DFT results

Compound & Space group & System & Method & Remark & Result \\
\hline
monoclinic Ba2GeAs2 & No. 14 & - & HSE06+SOC & - & undoped Seebeck coefficient with scattering by density of states (600 K) -54 μV/K; undoped Seebeck coefficient with scattering by density of states (900 K) -177 μV/K \\
rhombohedral Li7SbO6 & No. 146 & - & r²SCAN & - & energy above hull 23 meV/atom; cohesive energy 4.19 eV/atom; density 3.45 g/cm³; formation energy with spin-orbit coupling -2.000 eV/atom \\
orthorhombic AlVO4 & No. 20 & - & r²SCAN & - & powder d 2.33 pm/V; largest d with pump and harmonic polarised alike 3.18 pm/V; Miller ratio 0.760 pm/V \\
LaCu2O4 & I41/a & - & r²SCAN & - & mean phonon frequency (La) 137 cm-1; mean phonon frequency (Cu) 244 cm-1; mean phonon frequency (O) 413 cm-1 \\
rhombohedral As2Te2S & No. 166 & - & r2SCAN+rVV10 & - & volume 25.6 Å³/atom \\
hexagonal ZrFe6Ge6 & No. 191 & - & r²SCAN & - & mean phonon frequency (Zr) 164 cm-1; mean phonon frequency (Fe) 219 cm-1; mean phonon frequency (Ge) 170 cm-1 \\
tetragonal GaMoO4 & No. 109 & - & HSE06 & - & electronic permittivity 5.30; refractive index 2.30; birefringence 0.071; reflectance below the gap 0.156; electronic polarisability 8.96 Å³ per formula unit \\
trigonal LiMgAlF6 & No. 150 & - & r²SCAN & - & highest polar longitudinal frequency 724 cm-1 \\
trigonal Nb2CTeS & No. 156 & - & r²SCAN & - & plasma energy (a) 2.3 eV; plasma energy (c) 0.56 eV \\
NASICON-type Li3Fe2(PO4)3 & - & 600 K & r2SCAN+U & - & frequency below which heat is carried (50%) 66 cm-1; frequency below which heat is carried (90%) 189 cm-1 \\
tetragonal Hg2Cd2ZnTe5 & No. 119 & mobile holes (h⁺) & r2SCAN+SOC & The undoped crystal's own electrons and holes change the coefficient by 10 μV/K or more up to 10¹⁹ per cm³ at 600 K and up to 10¹⁹ at 900 K, and the second set's often at heavier doping and lower temperature too. Those values, of which some even have their sign reversed, hang on the gap, and on giving electrons and holes the same relaxation time. r2SCAN usually makes a gap too narrow. HSE06 gives these bands a gap of 0.60 eV & Seebeck coefficient at 900 K (doping 1e+18 per cm³) -112 μV/K; Seebeck coefficient at 900 K (doping 1e+19 per cm³) 206 μV/K; Seebeck coefficient at 900 K (doping 1e+20 per cm³) 211 μV/K; Seebeck coefficient at 900 K (doping 1e+21 per cm³) 82 μV/K \\
monoclinic Cu2Ga2SeS3 & No. 5 & Cu 2p3/2 photoelectron line & HSE06 & - & binding energy from the valence band top 929.57 eV \\